Calculated properties

Formula  System  Functional  Remark  Result
B_Ti defect 4.7 Å beneath the Si-terminated (111) surface of C54-TiSi2  indexed with a < b < c, B off-site after relaxation  rev-vdW-DF2  the clean surface is partly reconstructed; metastable, as the impurity lies lower away from the site  Δz of B from the topmost clean-surface atoms (positive outward) -4.79 Å; off-centre displacement of the boron atom 1.13 Å; minimum B–Si interatomic distance 2.10 Å; minimum B–Ti interatomic distance 2.20 Å; q_Bader(B) -1.16 e; maximum host-atom displacement 0.56 Å
substitutional B impurity at a lattice site 1.4 Å beneath the (100) surface of Mo  -  rev-vdW-DF2  a whole plane shifted sideways, so it may depend on the slab's size  Δz of B from the topmost clean-surface atoms (positive outward) -2.09 Å; off-centre displacement of the boron atom 0.71 Å; minimum B–Mo interatomic distance 2.23 Å; q_Bader(B) -0.77 e; maximum host-atom displacement 1.11 Å
B in place of one Ru atom 3.9 Å below the stepped Ru(10-15) surface  -  rev-vdW-DF2  -  Δz of B from the topmost clean-surface atoms (positive outward) -4.04 Å; off-centre displacement of the boron atom 0.64 Å; minimum B–Ru interatomic distance 2.21 Å; q_Bader(B) -0.08 e; maximum host-atom displacement 0.21 Å